Calculated properties

* WPd2Pt2 (space group C2/m, #12): r2SCAN meta-GGA elastic constant (C46) -11.4 GPa
* TiCr2Pt9 (space group P4/mmm, #123): r2SCAN meta-GGA magnetisation 0.39 T, spin polarisation at Fermi level 44 %
* SmSI (space group R-3m, #166): r2SCAN+rVV10 electron mass (in the ab plane) 1.0 m_e, electron mass (along c) 9.1 m_e
* MgNi2In2 (space group P-3m1, #164): r2SCAN meta-GGA states at the Fermi level 0.42 per eV per atom